DFT results

## bare Ru(0001) surface, reaction [C6H17N2Si]* + Hf(NEtMe)4 → NEtMe* + [C6H17N2Si]Hf(NEtMe)3* (Hf(NEtMe)4 = tetrakis(ethylmethylamido)hafnium) at a full inhibitor layer of bis(dimethylamino)dimethylsilane (bound by SiMe2(NMe2)2 → SiC6H17N2* + ½ H2; 1.9 per nm²), cell footprint 1.57 nm²
r2SCAN+rVV10 results
remark: not checked against measurements; from a constrained structure, not a true saddle
transition-state energy relative to the separated reactants: 2.39 eV
energy barrier with respect to the adsorbed state: 3.22 eV

## amorphous SiO2 with 4.1 OH/nm², reaction O-[C3H9Si]* + MoO2Cl2 → O-MoO2Cl* + [C3H9Si]Cl at a full inhibitor layer of (dimethylamino)trimethylsilane (bound by SiMe3(NMe2) + H* → SiC3H9* + C2H7N; 2.8 per nm²), less one molecule per cell,, cell footprint 1.45 nm²
HSE06-D3(BJ)//r2SCAN+rVV10 results
remark: not checked against measurements; one patch of a glass that a learned potential made; the slab has a lower form
transition-state energy relative to the separated reactants: 0.96 eV
energy barrier with respect to the adsorbed state: 1.53 eV
final-state energy with products adsorbed, relative to reactants at infinite separation: -0.45 eV
net reaction energy with reactants and products at infinite separation: 0.23 eV

## amorphous Si3N4, surface groups: 4.3 NH2/nm² + 4.3 NH/nm², reaction N-H* + HfCp(NMe2)3 → N-Hf(C5H5)(NMe2)2* + HNMe2 (HfCp(NMe2)3 = (cyclopentadienyl)tris(dimethylamido)hafnium) at a full inhibitor layer of acetic acid (bound by AcOH + NH2* → C2H3O2* + NH3; 4.3 per nm²), less one molecule per cell,, cell footprint 1.16 nm²
optB88-vdW//r2SCAN+rVV10 results
remark: not checked against measurements; its edge-sharing tetrahedra may be unusually reactive; one patch of a glass that a learned potential made; the slab has a lower form
transition-state energy relative to the separated reactants: 0.28 eV
energy barrier with respect to the adsorbed state: 1.43 eV
ΔETS, inhibited minus uninhibited surface, each at its best site: 0.89 eV
final-state energy with products adsorbed, relative to reactants at infinite separation: -0.30 eV
net reaction energy with reactants and products at infinite separation: -1.01 eV

## glassy HfO2, reaction Hf-O + H2 → Hf-H + H-O of one molecule with one Hf-O bond, site selected for a low-lying product state, Hf–O distance 1.91 Å, first shell of 6 O for the attacked Hf and 2 Hf for the leaving O, Hf–O–Hf = 140°
rev-vdW-DF2 on r2SCAN+rVV10 geometries results
remark: barely checked against measurements; a learned potential made the glass; other bonds change too; probably about 0.2 eV too low, to judge by coupled cluster on molecules; the search is unsure in glasses with a metal; the attacked bond doesn't fully break
ETS (vs. free gas + empty glass): 1.75 eV